First-principles data

## ordered Ga₀.₈₇₅Al₀.₁₂₅Te₀.₃₇₅Se₀.₆₂₅ (space group P3m1, No. 156), +1.5% biaxial strain in the (0001) plane, other dimensions held
DFT (LDA) results
calculated direct band gap: 0.155 eV

## ordered GaSb₀.₂₅As₀.₇₅ (space group Cm, No. 8)
DFT-HSE06 results
calculated direct band gap: 0.516 eV
measured: GaSb0.25As0.75 (alloy, F-43m): band gap 1.08 eV (film, 300 K, photoemission)

## ordered Zr₀.₅Ti₀.₂₅Hf₀.₂₅S₂ (space group P3̄m1, No. 164)
DFT-HSE06 results
calculated direct band gap: 1.308 eV

## rubidium tetrachloroaurate(III) (space group C2/c, No. 15)
DFT-r2SCAN results
calculated direct band gap: 2.216 eV

## Sc6WO12 (space group R-3), -1.2% biaxial strain in the (0001) plane
DSH results
calculated direct band gap: 5.663 eV

## LiNb₁₃O₃₃ (space group C2/m, No. 12), +1.5% shear strain between [100] and [010]
r2SCAN+D3(BJ) results
remark: doubtful: the cells may differ in a second way, such as a distortion that only some of them made, so their differences needn't come from the stated change
calculated direct band gap: 2.694 eV

## C10H8Br2Cl2N2Pd (space group P-1), at 1 GPa
HSE06+D3(BJ) results
calculated direct band gap: 4.157 eV
hole conductivity effective mass (directional harmonic mean): 1.959 mₑ

## KAuCdS₂ (space group P2/c, No. 13)
mBEEF results
calculated direct band gap: 3.027 eV